formula; space group; theory; result
Cu2AuInS4; I-42m; r2SCAN; average volume per atom 20.4 Å^3/atom
CeSc2I6; C2/m; r2SCAN+rVV10; centre of gravity of the occupied I 5p states with respect to the top of the valence band -4.18 eV
La4AuAsSe2; P2/m; r2SCAN+rVV10; "Fermi-level DOS projected onto La 5d orbitals (per eV per La atom) 0.99; Fermi-level DOS projected onto La 4f orbitals (per eV per La atom) 0.11; Fermi-level DOS projected onto Au 5d orbitals (per eV per Au atom) 0.046; Fermi-level DOS projected onto As 4s orbitals (per eV per As atom) 0.003; Fermi-level DOS projected onto As 4p orbitals (per eV per As atom) 0.080; Fermi-level DOS projected onto Se 4p orbitals (per eV per Se atom) 0.082"
BaPtPuO6; P-31c; HSE06; calculated band-gap energy 2.01 eV
MnV5I12; C2/m; r2SCAN+U+rVV10; magnetic moment 1.11 μB/atom
Ta4GaAl; P4/mcc; r2SCAN; "shortest Al–Al bond length 2.55 Å; shortest Ga–Ga bond length 2.55 Å; shortest Ta–Ga distance 2.69 Å"
NiPd4; I4/mmm; r2SCAN; "volume-normalized absorption cross section of a small nanosphere in water (400–700 nm) 16 μm²/μm³; volume-normalized absorption cross section of a small nanosphere in water (700–1350 nm) 3.0 μm²/μm³"
Pd2Au5Al; Pbam; r2SCAN; "interband contribution to ε2 at 3 eV 9.3; interband contribution to ε2 at 5 eV 5.2"
CaLaIr2Ga; Imm2; r2SCAN; "44 component of the elastic stiffness tensor in Voigt notation 23.4 GPa; 55 component of the elastic stiffness tensor in Voigt notation 34.9 GPa; 66 component of the elastic stiffness tensor in Voigt notation 49.2 GPa"
Cu4SnP10; R3m; r2SCAN shifted to the HSE06 gap; "calculated E_onset − Eg 0.65 eV; energy at which direct absorption first reaches 10 per micrometre 1.91 eV; direct absorption coefficient at 589 nm 19 per μm; ideal solar conversion efficiency of a 0.5 micron thick PV cell without phonon-assisted absorption 15.9 %"
Zn3BeTe4; I-42m; r2SCAN+rVV10 shifted to the HSE06 gap; "energy at which direct absorption first reaches 1 per micrometre 2.85 eV; calculated E_onset − Eg 0.07 eV; energy at which direct absorption first reaches 10 per micrometre 3.54 eV; direct absorption coefficient at 589 nm 0.00 per μm; ideal solar conversion efficiency of a 0.5 micron thick PV cell without phonon-assisted absorption 6.0 %"
TbReB4; Pbam; r2SCAN; Fermi-level density of states 0.25 per eV per atom
NaTl2SbO6; R3; r2SCAN; splitting of the top two valence bands 0.00 eV
Sc7BCl12; R3; r2SCAN; electron effective mass m* 4.00 m_e
CeNI; P4/nmm; r2SCAN+rVV10 shifted to the HSE06 gap; "n(E ⊥ c) at 589 nm 3.41; refractive index at 589 nm for light polarized along c 3.00"
KMoO2F3; Imma; r2SCAN; "mean net atomic charge of K from Bader analysis 0.93 e; mean net atomic charge of Mo from Bader analysis 2.91 e; mean net atomic charge of O from Bader analysis -0.85 e; mean net atomic charge of F from Bader analysis -0.71 e"
MgP2; P21/c; HSE06; "calculated Eg^dir 1.50 eV; calculated E_gap with SO coupling 1.47 eV"
Sr2MnGaO5; Fmmm; r2SCAN; average spin moment per Mn atom including induced moments 3.88 Bohr magnetons
RaRu2O6; P-31m; r2SCAN; average spin moment per Ru atom including induced moments 2.35 Bohr magnetons
Ti8WGa2; C2/m; r2SCAN; magnetic moment 0.00 μB/atom
CsNpSbO6; Imma; r2SCAN+U; magnetic moment 0.00 μB/atom
CaRuSn; P4/nmm; r2SCAN; enthalpy of formation -0.45 eV/atom
Ti2V4Al3; C2/m; r2SCAN; average volume per atom 15.2 Å^3/atom
Sr2Pt4Zn3In; P-4m2; r2SCAN; "interband contribution to ε2 at 0.5 eV 50; interband contribution to ε2 at 0.75 eV 47; interband contribution to ε2 at 1 eV 40; interband contribution to ε2 at 1.25 eV 35; interband contribution to ε2 at 1.5 eV 25; interband contribution to ε2 at 2 eV 16"